Calculated properties

Within r2SCAN, orthorhombic Sr2Al2O5 in Ima2 is found to have a shear modulus G of 64 GPa and a Young's modulus of 166 GPa.

The (010) surface of ZnGaAsS in Pmn21 was studied in r2SCAN+rVV10, where its surface energy equals 0.62 J/m^2.

Within HSE06, LiZn2GaSe4 in I-42m is found to have a theoretical band gap Eg of 2.75 eV.

tetragonal CdAs2(321) in I4_122 was studied in r2SCAN+rVV10, where its surface energy equals 0.70 J/m^2.

orthorhombic Rb2P2S6 in Immm was studied in AFQMC on cohesion (against r2SCAN+rVV10), where its change in cohesive energy on going from DFT to auxiliary-field QMC equals -0.05 eV/atom.

trigonal Co2Al in P-3m1 was studied in r2SCAN, where its highest magnetic moment on any atom equals 2.23 μ_B, its saturation magnetic polarisation Js equals 0.97 T, its absolute DOS spin polarization at EF equals 22 % and its FM stabilisation energy against the most favourable competing order equals 59 meV per magnetic atom.

D03 Fe3Si was studied in r2SCAN, where its compression modulus equals 176 GPa.

rhombohedral YZr3Al8 in R3m was studied in r2SCAN, where its atomic volume equals 18.2 Å3/atom.

Within r2SCAN+rVV10, cubic GeF4 in I-43m is found to have a ρ of 3.37 g/cm3 and a cohesion energy of 4.07 eV/atom. When it is measured, the density is 3.148 g/cm³ (solid).

Within r2SCAN, rhombohedral MgHfO3(10-14) in R3c (remark: may be polar) is found to have a surface energy of 1.92 J/m^2.

Within r2SCAN+U, trigonal NaMnCrF6 in P321 is found to have a ρ of 3.49 g/cm3 and a formation energy with respect to competing phases of -13 meV/atom. In the lab, it shows a density of 3.52 g/cm³ (single crystal).

cubic Cr3Ge(321) in Pm-3n (spin-unpolarized) was studied in PBEsol, where its surface energy equals 3.05 J/m^2.